DFT results

crystal	space group	method	remark	result	experimental value
Ni$_5$Zn$_3$	Cmmm	r²SCAN	-	net magnetic moment 0.14 μB/atom	-
(100) tristrontium silicate surface	I4/mcm	r²SCAN	-	surface energy 1.13 J/m2	-
Gd$_4$Te$_7$	P$\bar{4}$2m	HSE	-	theoretical band gap 0.00 eV	-
iron(II) molybdate	P$\bar{1}$	HSE	-	theoretical band gap 2.00 eV	-
ordered Hf$_{0.75}$Ti$_{0.25}$N	R$\bar{3}$m	GGA-PBEsol	-	bulk modulus 282 GPa	-
CaLaMgTaO6	Pc	r²SCAN	-	volume 12.3 Å³/atom	-
(131) Sc$_3$Au$_4$Zn$_2$ surface	Amm2	r²SCAN	-	surface energy 1.18 J/m2	-
orthorhombic GaAsS₃	Cmc2₁	rev-vdW-DF2	-	volume 20.1 Å³/atom	-
(210) SnF$_3$ surface	Fm$\bar{3}$m	r²SCAN	perhaps lowered by a distortion	surface energy 0.14 J/m2	-
Sr$_3$Cd$_2$Sb$_4$	C2/m	r²SCAN	-	net magnetic moment 0.00 μB/atom	-
Nb5CuSn3	P63/mcm	r²SCAN	-	shear modulus 92 GPa; Young's modulus 232 GPa	-
Li$_2$SnSe$_3$	Cc	r²SCAN	-	density 3.97 g/cm³; energy above competing phases -17 meV/atom; cohesive energy 3.30 eV/atom	Li2SnSe3 (monoclinic): density 4.078 g/cm³ (single crystal, calculated from X-ray cell)
ZnNi$_2$O$_4$	I4$_1$/a	r2SCAN+U	-	largest atomic moment 1.00 μB; magnetisation 0.34 T; lead of parallel spins over the best other order 8 meV per magnetic atom	-
Ca$_2$AsI	R$\bar{3}$m	HSE	-	theoretical band gap 2.18 eV	-
In$_4$AsS$_3$	I4/mmm	derived from ABINIT (r2SCAN) and from the RPA on formation and cohesion (on r2SCAN's orbitals)	-	excess of the RPA's formation energy over the functional's 0.037 eV per atom	-
NiRh6Ga5	Immm	r²SCAN	-	density 10.64 g/cm³; energy above competing phases -9 meV/atom; cohesive energy 4.94 eV/atom; states at Fermi level 0.26 per eV per atom	-